We ran PBE on Li2TaNbS6 (space group R3) (+1% biaxial strain in the (0001) plane) and found that its cell parameter a is 6.378 Å, its unit-cell edge length c is 16.81 Å, its mass density is 4.040 g/cm³, its average distance from each atom to its closest neighbor is 2.378 Å, its smallest first-neighbour distance of tantalum is 2.333 Å and its maximum distance from Ta to its first-shell neighbors is 2.607 Å.